Simulation summary

compound & symmetry & system & method & remark & result \\
\hline
Si vacancy near the pseudomorphic Si0.75Ge0.25/Si(001) interface & - & at a depth of 3.4 Å in the Si0.75Ge0.25 from interface 1 & TASK & one site in one model; one charge is only metastable; the same calculation in HSE06 missed its lab check & energy of the +2/+1 transition level relative to the valence-band edge of Si0.75Ge0.25 -0.35 eV \\
α-cristobalite SiO2(101) with 4.9 single silanols per nm² & - & band of the Si-O stretch of OH bonded to Si (mixed with the bend of OH bonded to Si; motion of the slab's own bonds; 5 modes per cell) at the reacting site before the step O-H* + GaMe3 → O-GaMe2* + CH4, 1.6 nm² cell & r2SCAN+rVV10 & such values missed their lab check in r2SCAN+rVV10 & ω_harm (intensity-weighted mean) 915 cm⁻¹; harmonic wavenumber after deuteration (H → D) 873 cm⁻¹ \\
bare Ge(100) slab with p(2×2) dimer buckling & - & C atom (in C8H13Pt; bonded to 3 H and C) of reacted Pt(MeCp)Me3 (split into C8H13Pt (on Ge) and CH3 (on Ge)), surface concentration Γ = 0.78 nm⁻² & PBEsol ΔSCF on r2SCAN+rVV10 geometries & not checked against measurements; other products may be lower & core-level C 1s binding-energy shift (relative to C bonded to 3 H and C in gaseous Pt(MeCp)Me3) -0.52 eV \\
a 2-atom Bi cluster on Ru(0001), with a full layer of H in fcc hollows & - & unreacted with the surface & r2SCAN+rVV10 & this method missed its lab check & energy change on going from the flat-lying to the heaped or upright form 2.47 eV \\
FeSi-type ruthenium monosilicide & #198 & interstitial Au & DFT-HSE06 & an unsure finite-size correction; a lower state may be missing; a charge may not be stable; this method missed its lab check on levels & ZPL for capture of a valence-band hole (initial charge state -1) 0.45 eV; lattice reorganization energy λ (h⁺ capture, initial q = -1) 0.09 eV; peak photon energy emitted if hole capture by the -1 charge state is radiative 0.36 eV; FWHM at 300 K of the luminescence from hole capture by a centre of charge -1 0.16 eV \\
monoclinic ZrO2 & P21/c & Sc on Zr's site next to interstitial H, charge -1, spin 1/2, about C1 symmetry & DFT-HSE06 & this charge is never the stable one & combined contribution of all hydrogen atoms to the net spin magnetisation 0.06 electrons; combined contribution of all oxygen atoms to the net spin magnetisation 0.27 electrons; combined contribution of all scandium atoms to the net spin magnetisation 0.01 electrons; combined contribution of all zirconium atoms to the net spin magnetisation 0.67 electrons \\
reaction Ti(Cp)* + H* → Ti* + CpH* on Si/Ti-terminated C54-TiSi2(131) (axes a < b < c) & - & - & RPBE//rev-vdW-DF2 & this method puts whole depositions too far uphill & surface reaction energy ΔE, each adsorbate in its own cell 1.71 eV \\
HfSSe/HfSe2 heterobilayer (top/bottom) in AbC/AcB stacking, upper layer S-Hf-Se bottom to top & - & anion positions in capital letters, lowest plane first, strained to remove the lattice mismatch & r2SCAN+rVV10 & not checked against measurements & E_VBM(Γ) − E_vac (top side) -5.843 eV; share of the VBM partial charge density in layer 1 from the bottom 99 %; share of the VBM partial charge density in layer 2 from the bottom 1 %; vacuum-aligned CBM at M (top-side vacuum reference) -5.035 eV; share of the CBM partial charge density in layer 1 from the bottom 70 %; share of the CBM partial charge density in layer 2 from the bottom 30 % \\
near-surface F out-diffusion in Mo(111) & - & fluorine at 1.9 atoms per nm², moving from its lowest energy minimum at depths of 2.15 to 4.3 Å to its lowest at depths up to 2.15 Å & r2SCAN+rVV10 + harmonic transition-state theory on rescaled rev-vdW-DF2 geometries and vibrations & not checked against measurements & log₁₀[k(200 °C)/s⁻¹] 9.1; log₁₀[k(300 °C)/s⁻¹] 9.8; log₁₀[k(400 °C)/s⁻¹] 10.3 \\
amorphous Ga-Zn oxide (Ga:Zn = 1:1) & - & Zn atom (bonded to 5 O; 3.90 Å from the defect) at interstitial H (charge -1; as H on metal; nearest metals Zn at 1.7 Å, Zn at 1.8 Å, Ga at 3.0 Å, Ga at 3.1 Å and Ga at 3.1 Å) & LAK on r2SCAN geometries & such values missed their lab check; a learned potential made the glass; usually not the lowest form at this charge; the sign means little, as η is near 1 & ⁶⁷Zn NMR quadrupolar coupling parameter C_Q 19.9 MHz \\
orthorhombic tantalum(V) nitride & - & vanadium-on-Ta substitution, occupying 8f with 6 N neighbours averaging 2.09 Å, pure elements as chemical-potential references & rev-vdW-DF2 with HSE06 band edges & not checked against measurements & formation energy with the Fermi level at midgap 1.47 eV; stable charge state q at midgap E_F 0.00 e \\
Zn2SnO4 (P4122):Ce_Zn 12.5%, 3.1×10²¹ cm⁻³ & - & neutral dopant in a periodic supercell, site coordinated by 4 O, undoped r2SCAN lattice parameters, without SOC & LAK on r2SCAN geometries & not checked against measurements & mean energy of the minority-spin Ce f level in the conduction band (above the valence band edge) 5.93 eV; bottom of the minority-spin Ce f level in the conduction band (above the valence band edge) 5.28 eV; top of the minority-spin Ce f level in the conduction band (above the valence band edge) 7.43 eV; filling of the minority-spin Ce f level in the conduction band 0.0 %; share on Ce of the minority-spin Ce f level in the conduction band 76 % \\